Computed values

Q: What does OFR2 give for Ti6Rh8NiPd (I4/mmm, tetragonal) (remark: doubtful: it includes the strain energy of another functional's geometry)?
A: The Ti3Rh4Pd–Ti3Rh4Ni mixing energy (P4/mmm endmembers as reference) is -2.904 meV atom⁻¹.